Computed values

When wurtzite AlN doped with 8.33% Sc on the cation sites ((0001) film at +3% biaxial strain, one quasi-random Al44Sc4N48 cell, single domain) is calculated with DFT (PBEsol) (remark: not checked against measurements), the piezoelectric constant e33 is 2.66 C/m², the piezoelectric constant e31 is -0.55 C/m², the piezoelectric constant e15 is -0.13 C/m² and the piezoelectric constant e31,f of a clamped film is -1.94 C/m².
We ran r2SCAN on rescaled PBEsol geometries on an unsupported 0.64-nm-thick nanosheet with (101̄0) faces, made of Co [P6₃/mmc, hexagonal] (6 atomic layers, both faces Co-terminated and cut 0.71 Å above the next layer) (remark: this method missed its lab check on elements' work functions) and found that its work function is 4.71 eV.